Calculated properties

crystal, space group, case, theory, remark, result, expt.
MgScNi, "Cmcm, #63", "(001) facet, 7.5 Å thick film", HSEsol, -, work function φ 3.66 eV, -
IrCo2Ni, P-6m2, "(11-20) surface, 6.5 Å film", HSE03, -, net magnetization 1.46 μ_B/atom, -
ordered Cd0.5Hg0.5S, "R-3m, #166", "(10-10) facet, 4.7 Å thick film", DFT (r2SCAN), -, surface energy per unit area 0.58 J/m^2, -
Sr4AuN2I, "R-3m, #166", "neutral point defect Va_Au, 32-atom simulation cell", r²SCAN+D3(BJ), -, net magnetic moment of the simulation cell (spin only) 1 μB; largest local spin magnetic moment μ_spin 0.043 μB, -
A15 Cr3Ge, -, "point defect Si_Ge, 1 out of 8", vdW-DF-cx, -, "near-Fermi-level density of states (DOS, window half-width ≈ 0.4 eV) 0.757 states/eV per atom", -
Co2NiCu3, "P3m1, #156", -, HISS, -, "near-Fermi-level density of states (DOS, window half-width ≈ 0.4 eV) 0.268 states/eV per atom; spin polarization near the Fermi level -18.30 %; largest local spin magnetic moment μ_spin 2.112 μB", -
Ca2AgN, Cmcm, -, DFT (r2SCAN), -, atomic volume 20.2 Å^3/atom, -
CoAg2Al2, "I4mm, #107", "(110) facet, 14.6 Å thick film", DFT (PBEsol), -, work function φ 4.68 eV, -
Pd4Cu, "I4/mmm, #139", "(110) facet, 3.9 Å thick film", DFT (PBEsol), -, work function φ 5.20 eV, -
Cs3Al2GaBi3H3, R3, -, DFT (PBEsol), -, hole eff. mass (directional harmonic avg.) 0.061 m₀; G_H 14.17 GPa; VRH-averaged elastic modulus E 35.48 GPa; frequency of the highest optical mode at Γ in the computed cell 1577 cm-1; excess enthalpy over a mechanical mixture of P3m1 CsGaBiH and P3m1 CsAlBiH 1.799 meV atom⁻¹; polycrystalline Poisson's ratio ν (Hill average) 0.252, -
ZrS3, "P21/m, #11", -, HSE06+D3(BJ), -, theoretical widest gap in the density of states around E_F 1.992 eV; theoretical HOMO-LUMO energy gap ΔE_HL 1.992 eV, "optical gap 2.17 eV (monoclinic, single crystal, optical transmission)"
CuCdHgAlSe4, "I-4, #82", -, SCAN, -, ΔE_f -0.59 eV atom⁻¹, -
ZnAl3, P4/mmm, "(110) surface, 8.0 Å film", hybrid DFT (HSE06), -, "near-Fermi-level density of states (DOS, window half-width ≈ 0.2 eV) 0.358 states/eV per atom", -
Hf3Si2, "P4/mbm, #127", "point defect Rh_Si, 1 out of 12", HSE12s, -, "near-Fermi-level density of states (DOS, window half-width ≈ 0.4 eV) 0.562 states/eV per atom", -
ZnSe, "R3m, #160", "(11-20) facet, 6.0 Å thick film", DFT (r2SCAN), -, mean distance to the closest neighbouring atom 2.395 Å; slab thickness between the outermost nuclei 4.314 Å; closest atom–atom distance 2.368 Å, -
Cu2O, Pn-3m, "(311) surface, 6.4 Å film", DFT (PBEsol), -, ionization potential (IP) 4.83 eV, Cu2O (Pn-3m): ionisation energy 5.4 eV
Mg2Ir3Zn3, "Amm2, #38", "(010) facet, 11.8 Å thick film", DFT (r2SCAN), -, surface energy per unit area 1.55 J/m^2, -
MnIr2Co, "P4/mmm, #123", "substitutional vanadium on the manganese site, 1 out of 8", BEEF-vdW, doubtful: it includes the strain energy of another functional's geometry, substitution energy E_sub -1.09 eV, -
BaPdGeSi2, "I4mm, #107", "(100) facet, 8.8 Å thick film", hybrid DFT (HSE06), -, work function φ 3.64 eV, -
LaInAl, "Pnma, #62", -, hybrid DFT (HSE06), -, "near-Fermi-level density of states (DOS, window half-width ≈ 0.4 eV) 0.554 states/eV per atom; G_H 38.55 GPa; VRH-averaged elastic modulus E 95.66 GPa; polycrystalline Poisson's ratio ν (Hill average) 0.241", -
Nb8Ir, "I4/mmm, #139", "(110) facet, 13.7 Å thick film", DFT (r2SCAN), -, "near-Fermi-level density of states (DOS, window half-width ≈ 0.2 eV) 0.842 states/eV per atom", -
Be3N2, -, "slab cut parallel to the (10-10) plane, thickness ≈ 7 Å, Mn substituted for the outermost Be", DFT (r2SCAN), doubtful, ionization potential (IP) 3.14 eV, -
3R-ScCuO2, -, "point defect As_O, 12.5% As doping", DFT (PBEsol), -, d_avg (doped site to nearest atom) 2.282 Å; atomic volume change ΔΩ/Ω_0 2.196 %, -
ordered W0.4Mo0.6SSe, "Cm, #8", "2D slab, thickness of 2 layers", rVV10, -, energy of cleavage 0.48 J/m^2, -
MoPt6Pd, P4/mmm, -, hybrid DFT (HSE06), -, "near-Fermi-level density of states (DOS, window half-width ≈ 0.4 eV) 0.735 states/eV per atom", -
Y2NiAl4Si2, C2/m, "Pd substituting for Ni, 1 in 4", DFT (PBEsol), -, "near-Fermi-level density of states (DOS, window half-width ≈ 0.4 eV) 0.326 states/eV per atom", -
CoC4N6, P42/mnm, -, HSEsol, -, energy at which optical absorption first reaches 10 per micrometre 5.115 eV; reflectivity at 589 nm 7.348 %; RI at 589 nm 1.744; extinction coefficient at 589 nm 0.000; RI at 193 nm 1.907; extinction coefficient at 193 nm 0.016, -
Fe2Pt3Ni3, "F222, #22", "neutral point defect Ni_Pt (next to 4 Fe, 4 Ni and 4 Pt), 32-atom supercell, elemental reference states", WC, doubtful: it includes the strain energy of another functional's geometry, E_f 0.36 eV, -
A15 Ta3Au, "Pm-3n, #223", "point defect As_Au, 1 out of 8", DFT-LDA, -, "near-Fermi-level density of states (DOS, window half-width ≈ 0.4 eV) 0.995 states/eV per atom", -
Sc3Cu2Ga9, "C2/m, #12", "point defect Hf_Sc (next to 2 Cu and 10 Ga), 1 out of 6", DFT (r2SCAN), -, unit-cell edge length a 10.62 Å; unit cell dimension b 11.67 Å; lattice parameter c 3.983 Å; average nearest-neighbor distance at the 12-coordinate dopant site 2.959 Å; atomic volume change ΔΩ/Ω_0 -0.297 %, -
CdHgZnTe3, "P3m1, #156", "neutral point defect Va_Te (site 6 of 6), 36-atom supercell, elemental reference states", DFT (r2SCAN), -, E_f 2.29 eV, -
Nb2TiVS5O3, "Cm, #8", -, hybrid DFT (HSE06), -, theoretical bandgap energy 0.00 eV, -